First-principles data

Calculations on the trigonal MgCl2(0001)/monoclinic Te2O5(001) heterojunction with r2SCAN+rVV10 with HSE06 band edges yield a band offset VBM(MgCl2) − VBM(Te2O5) of -0.735 eV and a band offset CBM(MgCl2) − CBM(Te2O5) of 2.93 eV. Calculations on the orthorhombic LiC(011)/cubic MnSe(100) heterojunction with r2SCAN+rVV10 with HSE06 band edges yield a band offset VBM(LiC) − VBM(MnSe) of -2.99 eV and a band offset CBM(LiC) − CBM(MnSe) of -0.545 eV. Calculations on the chalcopyrite MgGeAs2(100)/hexagonal MoTe2(0001) heterojunction with r2SCAN+rVV10 with HSE06 band edges yield a band offset VBM(MgGeAs2) − VBM(MoTe2) of 0.563 eV and a band offset CBM(MgGeAs2) − CBM(MoTe2) of 0.867 eV. With r2SCAN+rVV10 with HSE06 band edges, we obtain for the cubic Cu3VS4(100)/rhombohedral RbLaO2(10-14) heterojunction a band offset VBM(Cu3VS4) − VBM(RbLaO2) of 0.321 eV and a band offset CBM(Cu3VS4) − CBM(RbLaO2) of -2.42 eV. With r2SCAN+rVV10 with HSE06 band edges, we obtain for P-3m1 SrMg2As2(0001) on R-3c FeBO3(0001) a band offset VBM(SrMg2As2) − VBM(FeBO3) of 2.22 eV and a band offset CBM(SrMg2As2) − CBM(FeBO3) of 0.345 eV. With r2SCAN+rVV10 with HSE06 band edges, we obtain for the hexagonal ZnO(0001)A/cubic BAs(111)B heterojunction a band offset VBM(ZnO) − VBM(BAs) of -2.20 eV and a band offset CBM(ZnO) − CBM(BAs) of -1.44 eV. With r2SCAN+rVV10 with HSE06 band edges, we obtain for the rhombohedral ZnPdF6(0001)/tetragonal SnO2(100) heterojunction a band offset VBM(ZnPdF6) − VBM(SnO2) of 0.661 eV and a band offset CBM(ZnPdF6) − CBM(SnO2) of 1.71 eV. With r2SCAN+rVV10 with HSE06 band edges, we obtain for R-3 SbI3(0001) on R-3m Sb2Te2Se(0001) a band offset VBM(SbI3) − VBM(Sb2Te2Se) of -1.52 eV and a band offset CBM(SbI3) − CBM(Sb2Te2Se) of 0.462 eV. Calculations on the tetragonal MgF2(110)/rhombohedral Bi2GeTe4(0001) heterojunction with r2SCAN+rVV10 with HSE06 band edges yield a band offset VBM(MgF2) − VBM(Bi2GeTe4) of -6.09 eV and a band offset CBM(MgF2) − CBM(Bi2GeTe4) of 3.20 eV. Calculations on Pnna SnWO4(010) on Fd-3m Si(110) with r2SCAN+rVV10 with HSE06 band edges yield a band offset VBM(SnWO4) − VBM(Si) of -0.274 eV and a band offset CBM(SnWO4) − CBM(Si) of 0.388 eV. Calculations on the cubic La2Hf2O7(110)/rhombohedral LiTaO3(11-20) heterojunction with r2SCAN+rVV10 with HSE06 band edges yield a band offset VBM(La2Hf2O7) − VBM(LiTaO3) of 1.57 eV and a band offset CBM(La2Hf2O7) − CBM(LiTaO3) of 2.23 eV. Calculations on P4/nmm LaSF(001) on Fm-3m MgO(100), fit 2 with r2SCAN+rVV10 with HSE06 band edges yield a band offset VBM(LaSF) − VBM(MgO) of -0.461 eV and a band offset CBM(LaSF) − CBM(MgO) of -4.80 eV. With r2SCAN+rVV10 with HSE06 band edges, we obtain for the tetragonal ZnP2(001)/hexagonal AlN(10-10) heterojunction a band offset VBM(ZnP2) − VBM(AlN) of 1.72 eV and a band offset CBM(ZnP2) − CBM(AlN) of -1.80 eV. Calculations on the tetragonal SnO2(110)/orthorhombic Ag3PS4(100) heterojunction with r2SCAN+rVV10 with HSE06 band edges yield a band offset VBM(SnO2) − VBM(Ag3PS4) of -2.31 eV and a band offset CBM(SnO2) − CBM(Ag3PS4) of -1.75 eV. With r2SCAN+rVV10 with HSE06 band edges, we obtain for the rhombohedral RbTbS2(10-11)/tetragonal SnO2(100) heterojunction (remark: 4f levels left out) a band offset VBM(RbTbS2) − VBM(SnO2) of 2.39 eV and a band offset CBM(RbTbS2) − CBM(SnO2) of 2.66 eV. Calculations on C2 BaTi2O5(10-1) on Amm2 BaTiO3(010) with r2SCAN+rVV10 with HSE06 band edges yield a band offset VBM(BaTi2O5) − VBM(BaTiO3) of 0.212 eV and a band offset CBM(BaTi2O5) − CBM(BaTiO3) of 0.267 eV. With r2SCAN+rVV10 with HSE06 band edges, we obtain for the wolframite-type InNbO4(010)/orthorhombic Ba2ZnSb2(010) heterojunction a band offset VBM(InNbO4) − VBM(Ba2ZnSb2) of -3.46 eV and a band offset CBM(InNbO4) − CBM(Ba2ZnSb2) of 0.791 eV. Calculations on the hexagonal CuScO2(10-10)/tetragonal Bi2O2Se(101) heterojunction with r2SCAN+rVV10 with HSE06 band edges yield a band offset VBM(CuScO2) − VBM(Bi2O2Se) of -0.669 eV and a band offset CBM(CuScO2) − CBM(Bi2O2Se) of 2.03 eV. With r2SCAN+rVV10 with HSE06 band edges, we obtain for the cubic AgBr(100)/hexagonal WSe2(0001) heterojunction, fit 2 a band offset VBM(AgBr) − VBM(WSe2) of -0.492 eV and a band offset CBM(AgBr) − CBM(WSe2) of 0.0371 eV. With r2SCAN+rVV10 with HSE06 band edges, we obtain for the orthorhombic CaZrO3(100)/trigonal MgAl2C2(10-11) heterojunction a band offset VBM(CaZrO3) − VBM(MgAl2C2) of -3.61 eV and a band offset CBM(CaZrO3) − CBM(MgAl2C2) of -0.498 eV. With r2SCAN+rVV10 with HSE06 band edges, we obtain for the orthorhombic PdSe2(001)/orthorhombic CaZrO3(010) heterojunction a band offset VBM(PdSe2) − VBM(CaZrO3) of 1.72 eV. With r2SCAN+rVV10 with HSE06 band edges, we obtain for Fm-3m PbS(100) on Fm-3m MgO(100), fit 2 a band offset VBM(PbS) − VBM(MgO) of 2.23 eV and a band offset CBM(PbS) − CBM(MgO) of -4.02 eV. With r2SCAN+rVV10 with HSE06 band edges, we obtain for the trigonal BaZnO2(0001)/monoclinic As2Te3(100) heterojunction a band offset VBM(BaZnO2) − VBM(As2Te3) of -1.77 eV and a band offset CBM(BaZnO2) − CBM(As2Te3) of 1.55 eV. With r2SCAN+rVV10 with HSE06 band edges, we obtain for the orthorhombic InBr(110)/β-ZrMo2O8(001) heterojunction a band offset VBM(InBr) − VBM(ZrMo2O8) of 3.95 eV and a band offset CBM(InBr) − CBM(ZrMo2O8) of 0.930 eV. With r2SCAN+rVV10 with HSE06 band edges, we obtain for the tetragonal MgH2(110)/monoclinic Te2O5(001) heterojunction a band offset VBM(MgH2) − VBM(Te2O5) of 0.660 eV and a band offset CBM(MgH2) − CBM(Te2O5) of 2.21 eV. Calculations on the cubic RbHgF3(100)/hexagonal MoTe2(0001) heterojunction, fit 2 with r2SCAN+rVV10 with HSE06 band edges yield a band offset VBM(RbHgF3) − VBM(MoTe2) of -0.725 eV and a band offset CBM(RbHgF3) − CBM(MoTe2) of 0.290 eV. Calculations on the rhombohedral Sb2Te3(0001)/anti-K2NiF4-type Ca4P2O(001) heterojunction with r2SCAN+rVV10 with HSE06 band edges yield a band offset VBM(Sb2Te3) − VBM(Ca4P2O) of 0.211 eV and a band offset CBM(Sb2Te3) − CBM(Ca4P2O) of -1.61 eV. Calculations on the ReO3-type ScF3(100)/cubic GaAs(100) heterojunction, fit 2 with r2SCAN+rVV10 with HSE06 band edges yield a band offset VBM(ScF3) − VBM(GaAs) of -5.41 eV and a band offset CBM(ScF3) − CBM(GaAs) of 2.07 eV. With r2SCAN+rVV10 with HSE06 band edges, we obtain for the hexagonal WSe2(0001)/monoclinic Nb2O5(100) heterojunction a band offset VBM(WSe2) − VBM(Nb2O5) of 3.50 eV and a band offset CBM(WSe2) − CBM(Nb2O5) of 0.813 eV. With r2SCAN+rVV10 with HSE06 band edges, we obtain for the monoclinic InGa3N4(010) [wurtzite (11-20)]/cubic AlP(100) heterojunction a band offset VBM(InGa3N4) − VBM(AlP) of -0.318 eV and a band offset CBM(InGa3N4) − CBM(AlP) of -0.396 eV. Calculations on the orthorhombic ZrGeTe4(010)/trigonal MgAl2C2(10-11) heterojunction with r2SCAN+rVV10 with HSE06 band edges yield a band offset VBM(ZrGeTe4) − VBM(MgAl2C2) of -0.0573 eV and a band offset CBM(ZrGeTe4) − CBM(MgAl2C2) of -1.95 eV. Calculations on the hexagonal AlN(11-20)/olivine-type BeAl2O4(101) heterojunction with r2SCAN+rVV10 with HSE06 band edges yield a band offset VBM(AlN) − VBM(BeAl2O4) of 1.92 eV and a band offset CBM(AlN) − CBM(BeAl2O4) of -0.844 eV.